r2SCAN gives Pr8Ru4O19 (space group P-4) a shear elastic modulus of 62 GPa and a Young's modulus of elasticity of 160 GPa. r2SCAN predicts that OsFeY (space group Cmcm, No. 63) has a shear elastic modulus of 58 GPa and a Young's modulus of elasticity of 154 GPa.